DFT results

clean Ni(111), ordered monolayer of the phosphonic acid C8H19O3P (R-PO(OH)2 → RPO3H* + ½ H2, R = octyl), 3.21 molecules per square nanometre, with 1 in the computational cell | BEEF-vdW on rev-vdW-DF2 geometries (remark: not checked against measurements; uncertain by about 0.2 μB) | change in the ferromagnetic slab's spin moment on coating 0.2 μB per molecule